{"formula": "RbMnO2(010) surface", "sg": "P-1", "case": "Rb termination above Rb and 3 O", "xc": "r2SCAN+U", "mean of the two principal surface stresses (tension positive) [N/m]": 0.2}
{"formula": "CaPtGa2(010) surface", "sg": "Cmcm", "case": "Ca termination above 2 Ga", "xc": "DFT (r2SCAN)", "mean of the two principal surface stresses (tension positive) [N/m]": 0.4}